Pt$_{2}$ZnAg (space group No. 123), neutral Zn-on-Pt antisite defect, 32 atoms per supercell, pure elements as reference by PBE (remark: doubtful: it includes the strain energy of another functional's geometry) => formation energy E$_{f}$ -0.61 eV
YScN2 (space group P4/mmm), (110) surface, 9.4 Å film by PW91 (remark: doubtful: the gap is so narrow that the bands may be crossed or inverted) => theoretical lowest direct bandgap 0.084 eV